{"formula": "clean InAs(001)-β2(2×4)", "case": "reaction H2S(g) → SH* + H* (dissociative adsorption) at the two atoms of one dimer (bare As and bare As), the dimer is a top one, 2.96 nm² cell", "xc": "transition-state theory on RPBE//r²SCAN+rVV10", "remark": "r2SCAN+rVV10 missed its lab check on barriers; the saddle may be that of another motion", "log10 r (r in s⁻¹ per free site), from the gas phase at 1 Torr and 400 °C": -5.4, "log10 r (r in s⁻¹ per free site), from the gas phase at 1 Torr and 550 °C": -4.0, "log10 r (r in s⁻¹ per free site), from the gas phase at 1 Torr and 700 °C": -2.9, "log10(k/s⁻¹) from an intermediate at 400 °C": 2.7, "log10(k/s⁻¹) from an intermediate at 550 °C": 4.5, "log10(k/s⁻¹) from an intermediate at 700 °C": 5.7}
{"formula": "TiSi2O6 in non-crystalline form", "case": "one CO molecule, at one cell's lowest site, centred 2.92 Å from the nearest atom of the undisturbed glass, closest contact C to Ti 2.50 Å", "xc": "rev-vdW-DF2 on r²SCAN+rVV10 geometries", "remark": "not checked against measurements; a learned potential made the glass; bonds of the glass change", "gas insertion energy E_ins (w.r.t. the free gas, negative for binding) [eV]": -0.36}
{"formula": "Re (rhenium)", "sg": "P6_3/mmc", "case": "self-supporting film (orientation (10-10), thickness 3.11 nm), 26 atomic layers, both faces Re-terminated and cut 0.80 Å above the next layer, 300 K, current along [0001]", "xc": "PBEsol on rescaled r²SCAN geometries", "remark": "not checked against measurements", "width-normalized ballistic conductance at ΔEF = -0.2 eV [G₀/nm]": 47.5, "width-normalized ballistic conductance at ΔEF = -0.1 eV [G₀/nm]": 44.8, "width-normalized ballistic conductance at ΔEF = +0.1 eV [G₀/nm]": 45.0, "width-normalized ballistic conductance at ΔEF = +0.2 eV [G₀/nm]": 44.9}
{"formula": "AlN (aluminium nitride)", "case": "Be_{Al}–O_{N} pair, in its lowest form at each charge", "xc": "HSE06", "remark": "not checked against measurements", "formation energy change ΔE_form of the defect in charge state 0 for a -1.5% hydrostatic change in cell volume [meV]": -85, "formation energy change ΔE_form of the defect in charge state 0 for a +1.5% hydrostatic change in cell volume [meV]": 77, "formation enthalpy change of the defect in charge state 0 with -2% equibiaxial strain in the (001) plane [meV]": -143, "formation enthalpy change of the defect in charge state 0 with +2% equibiaxial strain in the (001) plane [meV]": 75, "formation energy at -1% strain under [100] uniaxial stress relative to the unstrained crystal, charge state 0, energetically most favourable orientation [meV]": -57, "formation energy at +1% strain under [100] uniaxial stress relative to the unstrained crystal, charge state 0, energetically most favourable orientation [meV]": -2}
{"formula": "an N vacancy near the interface of SiO2 on the polar faces of Al0.25Ga0.75N", "case": "5.9 Å into the Al0.25Ga0.75N from interface 2, the N face, (000-1), of Al0.25Ga0.75N against SiO2, at a site bonded to 2 Al + 2 Ga, Fermi level at the VBM of Al0.25Ga0.75N, against N2 molecules", "xc": "r2SCAN", "remark": "one site in one model; not checked against measurements", "defect formation energy in charge state +1 [eV]": 2.46, "defect formation energy in charge state 0 [eV]": 5.08, "defect formation energy in charge state -1 [eV]": 8.01}
{"formula": "bare Ag(111)", "case": "reaction Ti(NMe2)4 → Ti(NMe2)3* + NMe2* (dissociative adsorption), 1.15 nm² cell", "xc": "r²SCAN+rVV10", "remark": "this method missed its lab check on barriers", "energy barrier measured from the adsorbed state [eV]": 1.24, "apparent barrier referenced to separated reactants [eV]": 0.01, "reverse reaction barrier [eV]": 0.49, "overall reaction barrier, maximum energy rise from any state to a subsequent state [eV]": 1.24}
{"formula": "SiH3Cl* dissociation into SiH2Cl* and H* on the Si-terminated (112) surface of tetragonal MoSi2 with 6.5 preadsorbed Br atoms per nm²", "case": "1.24 nm² cell", "xc": "r²SCAN+rVV10//rev-vdW-DF2", "remark": "the same calculation in rev-vdW-DF2 missed its lab check on clean surfaces' barriers; the layer has a lower arrangement that the search missed; the barrier may be too high, as the path starts above the reactants' lowest state; the surface itself rearranges; the layer rearranges into a higher form than its reference, and a lower one may exist", "TS energy vs. gas-phase reactant [eV]": 0.54}
{"formula": "clean (100) surface of silicon with p(2×2) ordering of buckled dimers", "case": "Cl atom (bonded to Mo) of intact adsorbed MoCl5, coverage 0.85 per nm²", "xc": "r²SCAN ΔSCF on r²SCAN+rVV10 geometries", "remark": "not checked against measurements; may be in another magnetic state; at best metastable, as a reacted form is lower; less sure, as electrons probably drifted into a level that the hole pulls down", "Cl 2p3/2 BE shift (reference: Cl attached to H in HCl vapor) [eV]": -3.74, "screening contribution to the Cl 2p3/2 binding energy shift with respect to Cl bound to H in gaseous HCl [eV]": -3.75}